[DFT-r2SCAN] PrYCo4 (F-43m), (100) surface: specific surface energy = 1.27 J/m2
[r2SCAN+rVV10] trifluoroiodomethane (Cmce), (201) surface plane: specific surface energy = 0.10 J/m2
[DFT-r2SCAN] chalcopyrite CuInSe2 (I-42d), (110) surface: specific surface energy = 0.41 J/m2
[r2SCAN+rVV10] Rb2Te3 (Pnma), (011) surface plane: specific surface energy = 0.23 J/m2
[r2SCAN+rVV10] Tl4SiS4 (Cc), (10-1) surface: specific surface energy = 0.25 J/m2
[DFT-r2SCAN] Heusler AlMnNi2, (110) surface plane: specific surface energy = 1.89 J/m2
[DFT-r2SCAN] Al2Cu2NbTa (Amm2), (100) surface plane: specific surface energy = 2.17 J/m2
[DFT-r2SCAN] S3Sc4 (I-43d), (110) surface plane: specific surface energy = 0.98 J/m2
[DFT-r2SCAN] Al4Co3 (R-3m), (0001) surface plane: specific surface energy = 1.84 J/m2
[DFT-r2SCAN] La3Si3Zn (Cmcm), (001) surface plane: specific surface energy = 0.72 J/m2
[r2SCAN+rVV10] Tl3AsS3 (R3m), (11-20) surface: specific surface energy = 0.39 J/m2
[DFT-r2SCAN] Ag7Al3 (Amm2), (001) surface: specific surface energy = 0.91 J/m2
[DFT-r2SCAN] Ba2HfTiO6 (Fm-3m), (211) surface: specific surface energy = 1.26 J/m2
[DFT-r2SCAN] chalcopyrite copper aluminum diselenide (I-42d), (211) surface plane: specific surface energy = 0.57 J/m2
[DFT-r2SCAN] Ga3La2Pt4 (Cmce), (111) surface plane: specific surface energy = 1.16 J/m2
[r2SCAN+D4] S3Sb4 (R-3m), (11-23) surface plane: specific surface energy = 0.44 J/m2